Simulation summary

Compound, Symmetry, Case, Theory, Remark, Result, expt.
Ag₉Li, "Pmmm, no. 47", -, r2SCAN meta-GGA, -, heat of formation -0.04 eV atom⁻¹, -
Br₂HTl, "I4/mcm, no. 140", -, PET-OMat-S (machine-learned potential), -, volume per atom 29.7 Å^3/atom, -
Au5Ag4, I4/mmm, -, PET-MAD-S 1.6 (machine-learned potential), -, volume per atom 17.6 Å^3/atom, -
BiSbSc₂Ti₂, "I4mm, no. 107", -, DFT-LDA, doubtful: it includes the strain energy of another functional's geometry, heat of formation -0.60 eV atom⁻¹, -
LaN₂OTa, "P2₁/c, no. 14", -, DFT (PBEsol), -, heat of formation -2.13 eV atom⁻¹, -
K₂MgSSe₃Zr, "C2/m, no. 12", "C2/m ordering, 50% unlike pairs", DFT-LDA, doubtful: it includes the strain energy of another functional's geometry, heat of formation -1.50 eV atom⁻¹, -
Fe₂O₉RuSr₃, "P-3m1, no. 164", -, DFT (PBEsol), -, net spin moment 0.63 Bohr magnetons per atom, -
CdB2GeO6, R-3, -, mBJ, -, theoretical electronic band gap 5.58 eV, -
Nb₂O₅, "C2/m, no. 12", +2.25% shear deformation between [100] and [010], HSE06+BSE, -, ground-state direct-exciton binding energy 0.658 eV; energy of the first bright exciton 3.599 eV; real part of the complex refractive index at 589 nm with excitonic effects 2.208, "unstrained Nb2O5 (B, C2/c): refractive index 2.64 (at 632.8 nm)"
La4Ni3PtO10, P-1, -1% biaxial strain in the (001) plane, SevenNet-l3i5 (machine-learned potential), -, strain energy 1.348 meV atom⁻¹; average of the two in-plane principal stresses (tension taken as positive) -1.532 GPa, -
Ca2LaPt2PdGa3, Amm2, at 9 GPa, DFT (PBEsol), -, mean density of states in a window of roughly ±0.2 eV centred on E_F 0.531 states/eV per atom, -
Ir₂NiSe₄, "C2/m, no. 12", -2.4% uniaxial deformation along [001], r²SCAN+rVV10, -, mean density of states in a window of roughly ±0.2 eV centred on E_F 0.677 states/eV per atom, -
AgCu₂InNi₂, "P3m1, no. 156", -, SevenNet-0 (machine-learned potential), -, lowest ω_opt(Γ) (< 0 if imaginary) 70.54 1/cm, -
As₂CuLaNaNi, "P-6m2, no. 187", +1.6% (0001) biaxial strain, HSE06 hybrid DFT, -, theoretical electronic band gap 0.00 eV, -
Al₂BGaSb₄, "Imm2, no. 44", -, PET-OMat-S (machine-learned potential), -, lowest ω_opt(Γ) (< 0 if imaginary) -71.81 1/cm, -
Ba₂O₈Os₃, "C2/m, no. 12", -, DFT (PBEsol), -, theoretical electronic band gap 0.00 eV, -
Cd₃Pb₂Se₄Te, "R3m, no. 160", -, HSE06 hybrid DFT, doubtful, CBM effective mass 0.25 m_0, -
K2TlPO4, Imm2, -, SCAN, -, heat of formation -2.19 eV atom⁻¹, -
GaSbO4, C2/m, +0.75% shear strain between [010] and [001], GW (G₀W₀@r²SCAN), -, theoretical minimum direct band gap 3.925 eV, -
Cd₃MgS₂Te₂, "Pmm2, no. 25", -0.8% (100) biaxial strain, DFT (PBEsol), -, hole effective mass m_h* harmonically averaged over directions 0.249 m_0; strain energy 0.985 meV atom⁻¹; average of the two in-plane principal stresses (tension taken as positive) -0.579 GPa, -
LaO₂Rb, "R-3m, no. 166", -, M11, -, theoretical electronic band gap 9.72 eV, -
AsCa₂Cs₂P, "P4mm, no. 99", -, B1WC, -, theoretical electronic band gap 2.50 eV, -
AsS₂Sb₂, "C2/m, no. 12", +2.25% (001) biaxial strain, HSEsol, -, theoretical electronic band gap 0.50 eV, -
Mg₅PbSe₆, "C2/m, no. 12", -, MACE-MPA-0 (machine-learned potential), without LO-TO splitting, top zone-centre optical mode 274 1/cm, -
SrMg2Ir4Si4, I-42m, at 5 GPa, r2SCAN meta-GGA, -, volume per atom 17.4 Å^3/atom, -
A15 Mo₃Sn, -, -, MACE-MPA-0 (machine-learned potential), -, K_0 269 GPa, -
CuNV₃, "Pm-3m, no. 221", constrained to the Co₃CuN lattice, DFT (PBEsol), -, K_0 413 GPa, -
FeNb₂V₃, "R-3m, no. 166", -, SevenNet-0 (machine-learned potential), -, K_0 189 GPa, -
CsMnO₄Rb₂, "I-42m, no. 121", -, DFT (PBEsol), -, net spin moment 0.25 Bohr magnetons per atom, -
CuV₇, "I4/mmm, no. 139", -, r2SCAN meta-GGA, -, elastic constant C33 262.0 GPa; elastic constant C44 34.79 GPa; ν_VRH 0.387; v_L (polycrystal) 6.160 km/s; transverse acoustic velocity v_T in polycrystalline form 2.649 km/s; θ_D^el 378.6 K, -
C₁₂H₁₂Cl₄AgN₂, "P-1, no. 2", -, r2SCAN meta-GGA, "doubtful: a missing or small moment may come from starting with too little spin, or none", theoretical electronic band gap 0.00 eV, -
tetragonal CHN, I4mm, at 4 GPa, rVV10, doubtful, hole effective mass m_h* harmonically averaged over directions 1.938 m_0, -